compound; system; method; remark; result
isolated He⁰–Cs⁰ atom pair; lowest electronic state found, spin-unrestricted; scalar-relativistic r2SCAN; -; "Nα − Nβ at R = 1.6 Å 1; Nα − Nβ at R = 1.8 Å 1; Nα − Nβ at R = 2 Å 1; Nα − Nβ at R = 2.2 Å 1; Nα − Nβ at R = 2.4 Å 1; Nα − Nβ at R = 2.6 Å 1"
decomposition of surface-bound CH2CCH to surface-bound CHCCH and hydrogen adatom on Mo(110); -; optB88-vdW//rev-vdW-DF2; not checked against measurements; reaction energy for separately adsorbed reactants and products -0.25 eV